SiOCH, modeled as methylated amorphous SiO2 with 2.8 Si-CH3 and 1.4 OH per nm², reaction C8H18O3P* + H* → OctPO3H2 at a full inhibitor layer of octylphosphonic acid (bound by OctPO3H2 + OH* → PC8H18O3* + H2O; 0.7 per nm²), surface cell area 1.45 nm² / optB88-vdW//r2SCAN+rVV10 (remark: r2SCAN+rVV10 missed its lab check on layers' densities and losses; crowded by its periodic images; one patch of a glass that a learned potential made; the products lie above the transition state; the saddle may be that of another motion; the slab may have a lower form) / activation barrier: 0.92 eV
Si(111) capped by a monolayer of Cl, one on each topmost Si, etch step (*Si)3SiCl + H2O(g) + H2O(g) → (*Si)3Si(OH) + HCl(g) + H2O(g) (H2O replacing Cl, with a second H2O as the proton's relay), 1.15 nm² supercell / ωB97M-V//r2SCAN+rVV10 (remark: r2SCAN+rVV10 missed its lab check on barriers) / activation barrier (from the adsorbed state): 0.86 eV / transition-state energy (relative to the separated reactants): 0.41 eV / reverse barrier (from the adsorbed products): 0.87 eV / overall barrier (largest rise from any state to a later one, desorption included): 0.99 eV
otherwise chlorine-terminated Si(001) 2x1 surface with rebonded SB-type steps, reaction Br* + H* → HBr(g) (recombinative desorption) at two neighbouring rebonded atoms at a step's foot (Si-Br and Ge-H), 4.73 nm² supercell / rev-vdW-DF2//r2SCAN+rVV10 (remark: r2SCAN+rVV10 missed its lab check on barriers; the saddle may be that of another motion) / activation barrier: 2.03 eV / reverse barrier (from the adsorbed products): 0.09 eV / overall barrier (largest rise from any state to a later one, desorption included): 2.75 eV
H-terminated Ge(100)-(2×1) with one H per dimer atom, reaction Ge-H* + SiCl4 → Ge-SiCl3* + HCl (ligand exchange on a hydrogen-ended surface), 1.28 nm² supercell / HSE06-D3(BJ)//r2SCAN+rVV10 (remark: not checked against measurements) / activation barrier (from the adsorbed state): 1.81 eV / transition-state energy (relative to the separated reactants): 1.31 eV / reverse barrier (from the adsorbed products): 1.49 eV / overall barrier (largest rise from any state to a later one, desorption included): 1.81 eV